## monoclinic lanthanum tantalate, substitutional Sr on the La site, on 1 of 4 sublattice sites
GGA-PBEsol results
total spin magnetic moment of the cell: 0.947 Bohr magnetons
largest atomic spin magnetic moment: 0.129 Bohr magnetons

## Cs2LiCrI6 (P-3m1), neutral O interstitial, 30-atom cell
r2SCAN+rVV10 results
total spin magnetic moment of the cell: 11 Bohr magnetons
largest atomic spin magnetic moment: 3.226 Bohr magnetons

## ZrGeO4 (I41/a), Fe substituting for Ge, 1 in 8
LDA results
total spin magnetic moment of the cell: 4 Bohr magnetons
largest atomic spin magnetic moment: 3.190 Bohr magnetons

## monoclinic AlInS3 (C2/m), neutral native Al interstitial, 30-atom supercell
r2SCAN+D3(BJ)-ATM results
total spin magnetic moment of the cell: 1 Bohr magnetons
largest atomic spin magnetic moment: 0.114 Bohr magnetons

## rhombohedral CaMoO6Sc2 (R3), substitutional N on the O site (4-fold site), on 1 of 24 sublattice sites
r²SCAN results
total spin magnetic moment of the cell: 7 Bohr magnetons

## PbMn2Br6, Cl substituting for Br (next to 3 Mn) in a sheet, 1 in 18
r2SCAN+rVV10 results
total spin magnetic moment of the cell: 30 Bohr magnetons
largest atomic spin magnetic moment: 4.622 Bohr magnetons

## triclinic Bi2MnS4 (P-1), substitutional Fe on the Mn site (site 2 of 2), on 1 of 4 sublattice sites
r2SCAN+rVV10 results
remark: not the ground state
total spin magnetic moment of the cell: 19 Bohr magnetons
largest atomic spin magnetic moment: 4.465 Bohr magnetons

## tetragonal AsB4PSb2 (I-42m), neutral vacancy on the Sb sublattice, 32-atom supercell
WC results
total spin magnetic moment of the cell: 1 Bohr magnetons
largest atomic spin magnetic moment: 0.227 Bohr magnetons

## Ca5CoO6 (C2/m), N substituting for O (site 2 of 2), 1 in 18
r²SCAN results
total spin magnetic moment of the cell: 10 Bohr magnetons
largest atomic spin magnetic moment: 2.668 Bohr magnetons

## hexagonal tungsten trioxide (P6_3/mcm), neutral vacancy on the O sublattice (next to 1 W), 24-atom supercell
LDA results
remark: doubtful
total spin magnetic moment of the cell: 0.001 Bohr magnetons

## orthorhombic MgO3V (Cmcm), substitutional As on the O site (4-fold site), on 1 of 18 sublattice sites
r2SCAN+D3(BJ)-ATM results
total spin magnetic moment of the cell: 5 Bohr magnetons
largest atomic spin magnetic moment: 0.789 Bohr magnetons

## In3AlAs4 (Cm), Fe substituting for Al (site 2 of 2), 1 in 6
HSE results
total spin magnetic moment of the cell: 5 Bohr magnetons
largest atomic spin magnetic moment: 3.857 Bohr magnetons

## trigonal H6Li2O6Pt (P-3), substitutional Cd on the Li site, on 1 of 6 sublattice sites
r2SCAN+D3(BJ) results
total spin magnetic moment of the cell: 0.999 Bohr magnetons
largest atomic spin magnetic moment: 0.205 Bohr magnetons

## zircon-type LuVO4 (I41/amd), W substituting for Lu, 1 in 6
TM results
total spin magnetic moment of the cell: 3.001 Bohr magnetons
largest atomic spin magnetic moment: 1.217 Bohr magnetons

## rhombohedral K4Sb2Zn (R-3m), substitutional Ga on the Zn site, on 1 of 4 sublattice sites
r²SCAN results
total spin magnetic moment of the cell: 0.926 Bohr magnetons
largest atomic spin magnetic moment: 0.128 Bohr magnetons

## tetragonal ordered In0.25Ga0.25Al0.5N (P-42c), neutral vacancy on the Ga sublattice, 32-atom supercell
PBEsol+SOC results
total spin magnetic moment of the cell: 0.999 Bohr magnetons
largest atomic spin magnetic moment: 0.163 Bohr magnetons
largest absolute orbital contribution to an atom's magnetic moment: 0.000 Bohr magnetons

## trigonal As3Ga5InN3 (P3m1), substitutional Si on the N site (site 1 of 3), on 1 of 12 sublattice sites
GGA-PBEsol results
remark: doubtful: the moment doesn't fit the electron count, so bands are partly filled on this k-mesh
total spin magnetic moment of the cell: 0.551 Bohr magnetons
largest atomic spin magnetic moment: 0.057 Bohr magnetons

## Na3NpO4 (Fmmm), F substituting for O (site 2 of 3), 1 in 16
GGA-PBEsol results
total spin magnetic moment of the cell: 9 Bohr magnetons
largest atomic spin magnetic moment: 1.913 Bohr magnetons

## tetragonal ordered Ga0.4Al0.6P (I-4m2), substitutional Ge on the P site (site 1 of 3), on 1 of 25 sublattice sites
MS-B86bl results
remark: doubtful
total spin magnetic moment of the cell: 0.258 Bohr magnetons
largest atomic spin magnetic moment: 0.048 Bohr magnetons

## tetragonal Br2Cl2MgRb2 (I4/mmm), neutral vacancy on the Br sublattice, 35-atom supercell
SCAN results
total spin magnetic moment of the cell: 1 Bohr magnetons
largest atomic spin magnetic moment: 0.071 Bohr magnetons

## rhombohedral BaNi4O8 (R-3m), substitutional Sn on the Ni site (site 1 of 2), on 1 of 8 sublattice sites
OFR2 results
total spin magnetic moment of the cell: 3.999 Bohr magnetons
largest atomic spin magnetic moment: 0.742 Bohr magnetons

## YInO3 (P63cm), Ta substituting for Y (site 2 of 2), 1 in 6
r²SCAN results
remark: doubtful
total spin magnetic moment of the cell: 0.252 Bohr magnetons
largest atomic spin magnetic moment: 0.023 Bohr magnetons

## hexagonal Al3As2P (P6_3mc), substitutional Si on the As site (site 1 of 2), on 1 of 16 sublattice sites
r2SCAN0 results
remark: doubtful
total spin magnetic moment of the cell: 0.000 Bohr magnetons
largest atomic spin magnetic moment: 0.000 Bohr magnetons

## SrGeN2 (P21/c), neutral Sr vacancy, 32-atom cell
BEEF-vdW results
total spin magnetic moment of the cell: 2 Bohr magnetons
largest atomic spin magnetic moment: 0.453 Bohr magnetons